First-principles data

Crystal	Symmetry	Theory	Remark	Enthalpy of mixing ΔH$_{mix}$ from the Ama2 end members ZnGeAs$_{2}$ and ZnSiAs$_{2}$ [meV/atom]
Zn$_{2}$SiGeAs$_{4}$	Ama2, No. 40	HSE	doubtful: it includes the strain energy of another functional's geometry	-8.153